Computed values

Formula & System & Method & Remark & Thermodynamic charge-state transition energy (+1/0) from the valence band top of Si$_{0.75}$Ge$_{0.25}$ [eV] \\
\hline
N dangling bond (backed by two Si) near the interface of nitrided SiO2 on Si0.75Ge0.25(110) strained to Si & z = 0.2 Å into Si$_{0.75}$Ge$_{0.25}$, with z = 0 at interface 2 & HISS & one site in one model; the defect moves or rebonds away from this site; the same calculation in HSE06 failed its lab check on Si and SiC & 0.42 \\